formula; space group; system; theory; remark; result
surface reaction SiBr₂(CH₃)₂_ads → SiBr(CH₃)₂_ads + Br_ads on single-crystal Mo(110); -; -; r²SCAN+rVV10//rev-vdW-DF2; not checked against measurements; reaction energy (each species adsorbed separately) -0.18 eV
clean (110) facet of W; -; "reaction Hf(NO3)4 → HfN4O12* (with its ring open) at a full inhibitor layer of aniline (bound by aniline → C6H6N* + ½ H2; 2.0 per nm²), 1.48 nm² cell, gas at 10 Pa"; transition-state theory on rev-vdW-DF2//r²SCAN+rVV10; "not checked against measurements; from a constrained structure, not a true saddle; with estimated vibrations"; log10 of the reaction probability per collision (250 °C) 0.0
one added water molecule (whole or as two hydroxyls) in amorphous In-Ga oxide (In:Ga = 2:1); -; at a site beside a void where it rests at charge 0 as two hydroxyls, with O bonded to Ga at 1.91 Å, In at 2.25 Å, and O bonded to In at 2.09 Å, In at 2.13 Å, Fermi level at the conduction band minimum, against water vapour; DD-PBE0; "a learned potential made the glass; not checked against measurements, and a related check on crystals missed; without dispersion; one site in one model"; formation energy (charge 0) -0.99 eV
gaseous MoCl; -; name: molybdenum monochloride; ωB97M-V//ωB97X-D3(BJ); "not checked against measurements; a ground state's spin is unsure"; "adiabatic electron affinity 1.12 eV; anion vertical detachment energy 1.29 eV"
tantalum(III) nitride (TaN); P6̄m2, No. 187; vacancy-assisted Al migration, on N's site, paired with a vacancy of N; RPBE on r²SCAN geometries; "not checked against measurements; may not be converged with the cell's size"; solute-vacancy binding energy (positive if they attract) 0.76 eV
Cl-decorated O vacancy near the interface of amorphous HfO₂ on amorphous InGaZn₄O₇; -; 0.2 Å into the amorphous HfO2 from interface 1; HSE06; "one site in one model; includes a wider rearrangement of the stack; not checked against measurements"; binding energy (positive if bound) relative to a free Cl atom (charge +1 before and after) 4.19 eV
a-HfO₂ slab with 6.7 surface OH per nm²; -; reaction ZrCp(NMe2)3 → Zr(C5H5)(NMe2)2* + NMe2* (ZrCp(NMe2)3 = (cyclopentadienyl)tris(dimethylamido)zirconium), 1.19 nm² cell, gas at 10 Pa; transition-state theory on HSE06-D3(BJ)//r²SCAN+rVV10; "r2SCAN+rVV10 missed its lab check on sticking probabilities; a lower path may exist; includes a rearrangement of the surface; one patch of a glass that a learned potential made; the product can fall back, so it assumes a further step that takes 1 s; the saddle may be that of another motion; with estimated vibrations"; "log10 of the net rate per site in s⁻¹, ignoring competing reactions (150 °C) -13.5; log10 of the net rate per site in s⁻¹, ignoring competing reactions (250 °C) -13.4; log10 of the net rate per site in s⁻¹, ignoring competing reactions (350 °C) -14.2; log10 of the net rate per site in s⁻¹, ignoring competing reactions (450 °C) -14.8"
sinoite (disilicon dinitride oxide); -; Al on the Si site neighboring interstitial H, charge +1, spin 1/2, about C1 symmetry, nucleus: N with 2 Si at 1.77 Å and 1 Al at 1.88 Å, with the most spin; HSE06; -; net p spin on the atom (in its PAW sphere) 0.486 electrons
gas-phase dissociative ionization e⁻ + AlH3(SMe2) → AlH3⁺ + Me2S + 2 e⁻; -; -; ωB97M-V//ωB97X-D3(BJ); not checked against measurements; thermochemical threshold energy at 0 K 11.24 eV
beta-trisilicon tetranitride; -; P on the Si site, charge -2, spin 1/2, about C1 symmetry, nucleus: Si with 4 N at 1.72 to 1.75 Å, 2.59 Å from the atom with the most spin; HSE06; "this charge is never the stable one; the isotropic part lacks core polarization"; "isotropic ²⁹Si hyperfine coupling a -13.0 MHz; axial ²⁹Si hyperfine coupling b (A∥ = a + 2b) -2.10 MHz"
gaseous NiCl2(NHMe2); -; name: dichloro(dimethylamine)nickel; B2GP-PLYP-D3(BJ)//ωB97X-D3(BJ); the singlet is spin-contaminated, so the true gap may differ much; electronic energy of the singlet relative to the triplet 0.53 eV
clean GaN(11-20); -; "reaction NH3(g) → NH2* + H* (dissociative adsorption; NH2 goes to the Ga atom and H to the N atom) at two bonded surface atoms (bare Ga and bare N), 1.14 nm² cell"; r²SCAN+rVV10; -; "length of the new N-Ga bond in the product 1.85 Å; length of the new H-N bond in the product 1.02 Å"
TiCl4 adsorbed on Ir(111), with a quarter layer of O in fcc hollows (2×2); -; coverage 0.98 per nm², intact; r²SCAN+rVV10; not checked against measurements; adsorption energy (negative if bound) -2.24 eV
amorphous oxide with a metal composition of In:Ga:Zn = 4:1:1; -; "O atom (bonded to 3 In and 1 Zn; 3.90 Å from the defect) at interstitial H (charge -1; as a hydroxyl; nearest metals In at 2.3 Å, Zn at 2.4 Å, In at 2.6 Å, In at 2.7 Å and In at 3.4 Å)"; r²SCAN; "such values missed their lab check; a learned potential made the glass; it may ionize in a larger cell; metals trap two of the electrons, and in HSE06 such forms are almost never as stable as charge +1; includes a lasting rearrangement of the glass"; "quadrupole coupling C_Q of ¹⁷O 2.12 MHz; field-gradient asymmetry η 0.64"
amorphous oxide with a metal composition of In:Ga:Zn = 3:1:2; -; "In atom (bonded to 6 O; 3.52 Å from the defect) at an O vacancy (charge 0; the missing O was bonded to 1 In, 1 Ga and 2 Zn; nearest metals Ga at 1.7 Å, Zn at 1.8 Å, Zn at 1.9 Å, In at 2.6 Å and Ga at 3.3 Å)"; LAK on r²SCAN geometries; "such values missed their lab check, which had only other elements; a learned potential made the glass"; quadrupole coupling C_Q of ¹¹⁵In 277 MHz
gold (Au); Fm3̄m, No. 225; niobium on a gold site at a coherent twin boundary (CTB) on (111); PBEsol on r²SCAN geometries; not checked against measurements; "segregation energy (on the site nearest the fault plane, negative if bound) 0.079 eV; segregation energy (on the lowest site near the fault, negative if bound) 0.030 eV"
3C-carborundum; F4̄3m, No. 216; Be on the Si site, in its lowest form at each charge; r²SCAN; "the spin is unsure; not checked against measurements"; "lowest principal value of the elastic dipole (positive if it expands the crystal) (charge 0) -2.5 eV; middle principal value of the elastic dipole (positive if it expands the crystal) (charge 0) -1.8 eV; highest principal value of the elastic dipole (positive if it expands the crystal) (charge 0) 2.4 eV"
wurtzite AlN with 16.7% In on the cation sublattice, the In atoms filling neighboring basal planes in turn; -; stress-free, Al40In8N48 cell, uniform polarization reversal through the layered hexagonal structure; LDA; "the same calculation in r2SCAN+rVV10 missed its lab check; real films switch at far lower fields"; "intrinsic coercive field from the path's steepest slope (forward) 33.1 MV/cm; intrinsic coercive field from the path's steepest slope (backward) 33.5 MV/cm"
V_O near the a-HfO₂/a-In₃GaZn₂O₈ interface; -; 4.0 Å into the amorphous In3GaZn2O8 from interface 1, at a site bonded to 3 In + 1 Zn; r²SCAN; "one site in one model; shallow levels aren't counted; the defect moves or rebonds away from this site; a lower structure may be missing"; stable charge across the gap of amorphous In3GaZn2O8 2 e
indium gallium oxide (amorphous, 1 In per 1 Ga); -; "Ga atom (neighbours O at 1.82, 1.88, 1.94, 2.00 and 2.01 Å; nearest metal Ga at 2.99 Å; 2.38 Å from the defect) at interstitial H (charge +1; as a hydroxyl; nearest metals Ga at 2.4 Å, Ga at 2.5 Å, In at 2.5 Å, In at 2.6 Å and Ga at 3.1 Å)"; HSE06 on r²SCAN geometries; "such values missed their lab check; a learned potential made the glass"; "quadrupole coupling C_Q of ⁷¹Ga -18.2 MHz; field-gradient asymmetry η 0.46"
short-circuited Al(111)/wurtzite Ga₀.₆₇Sc₀.₃₃N(0001)/Al(111) capacitor; -; 8 cation planes thick, ordered alloy with zigzag chains of the rarer cation, fcc Al strained to fit the film, single domain, at the interface that the polarization points toward; r²SCAN+rVV10; "not checked against measurements; an electrode reconstructed; an interface reacted"; "areal density of contacts from the film's Ga to the electrode's Al 7.0 per nm²; shortest length of contacts from the film's Ga to the electrode's Al 2.60 Å; mean length of contacts from the film's Ga to the electrode's Al 2.70 Å; areal density of contacts from the film's Sc to the electrode's Al 10.6 per nm²; shortest length of contacts from the film's Sc to the electrode's Al 3.05 Å; mean length of contacts from the film's Sc to the electrode's Al 3.16 Å"
alpha-quartz SiO2; P3221; interstitial Li; DD-RSH-CAM; "a lower state may be missing; this method missed its lab check on levels"; emission width at 300 K (hole capture at charge 0) 1.21 eV
amorphous In-Ga-Zn oxide (In:Ga:Zn = 3:2:1); -; "O atom (of a hydroxyl; neighbours Ga at 1.88 Å (which has 5 O), In at 2.42 Å (5 O); H at 0.972 Å; 0.97 Å from the defect) at interstitial H (charge -1; as a hydroxyl; nearest metals Ga at 2.4 Å, In at 2.8 Å, In at 2.9 Å, In at 3.1 Å and Ga at 3.1 Å)"; HSE06 ΔSCF on r²SCAN geometries; "a learned potential made the glass; metals trap two of the electrons, and in HSE06 such forms are almost never as stable as charge +1; includes a lasting rearrangement of the glass; without the cell's charged background, about 0.2 eV higher per unit of positive charge"; core-level O 1s binding-energy shift (relative to its element's mean in the defect-free film) 0.98 eV
tetragonal (P42/nmc) ZrO2 with Lu on 6.25% of the cation sites and compensating vacancies on 1.56% of the O sites; -; clamped to the polar phase's (001) plane at 0% biaxial strain, in its own lowest orientation, one quasi-random Zr30Lu2O63 cell; r²SCAN+rVV10; not checked against measurements; "shortest edge of the pseudocubic cell 5.071 Å; middle edge of the pseudocubic cell 5.086 Å; longest edge of the pseudocubic cell 5.274 Å"